compound, space group, functional, remark, K0 [GPa]
V2Co2Zn intermetallic, P4/mbm, PBEsol, -, 206
BaGaSnSb3 (barium gallium tin antimonide), P21/m, PET-OMAD-S (machine-learned potential), doubtful: it relaxed to a cell whose proportions differ from the given one's by over 8%, 27
CaZnGe (calcium zinc germanide), P-6m2, PBEsol, -, 56
Mn3Ir2Se8 (manganese iridium selenide), C2/m, MACE-MPA-0 (machine-learned potential), not the ground state, 41
Zn3Al2Si3N8, Pm, PET-MAD-S 1.6 (machine-learned potential), -, 172
HfZrN (hafnium zirconium nitride), P3m1, PBEsol, -, 169
YPb3 intermetallic, Pm-3m, optB88-vdW, -, 49
Ti4SiN3, P63/mmc, SOGGA, -, 239
ScAgSnS3 (scandium silver tin sulfide), Cmcm, PBEsol, -, 45
Zr2Co2Au intermetallic, P4/mbm, EAM (force field), doubtful: it relaxed to a cell whose proportions differ from the given one's by over 8%, 150
BaMn3As3 (barium manganese arsenide), P63/m, r2SCAN, doubtful: it relaxed to a cell whose proportions differ from the given one's by over 8%, 42
SrMg2PtGe, I4mm, PBEsol, -, 61
Rh2ZnGe (rhodium zinc germanide), P4/mmm, PBEsol, -, 205
Ti6N2O, P-31m, SevenNet-l3i5 (machine-learned potential), -, 171
FePt5 intermetallic, P-62m, MEAM (force field), -, 271
ordered Mg1.75Cd0.25Si, P-43m, PET-OMAD-S (machine-learned potential), -, 53
ZrTaW2C4 (zirconium tantalum tungsten carbide), P21/m, PBEsol, -, 325
AgAu3Sb4Te4, Cm, r2SCAN, -, 27
TaMoWAl intermetallic, I4/mmm, HSEsol, -, 216
TiMnGaC, P63mc, PBEsol, -, 142
Au2Ni3Sn2 intermetallic, R-3m, PBEsol, -, 150
Ti4NbCN4, I4/mmm, PBEsol, -, 302
Rb2TeBr2Cl2I2, C2/m, LDA, -, 25
Fe7Pt6, R-3m, PET-OMat-S (machine-learned potential), -, 212